Calculated properties

LAK on r2SCAN geometries run on amorphous InGaZnO4, O atom (bonded to 1 In and 2 Ga; 3.95 Å from the defect) at an O vacancy holding two H (charge 0; as two H on metals; the missing O was bonded to 1 In, 1 Ga and 1 Zn; nearest metals Ga at 1.9 Å, Zn at 2.3 Å, In at 2.5 Å, Ga at 2.8 Å and Ga at 3.1 Å) (remark: such values missed their lab check; a learned potential made the glass; includes a lasting rearrangement of the glass) finished: ¹⁷O quadrupolar coupling constant C_Q = 3.99 MHz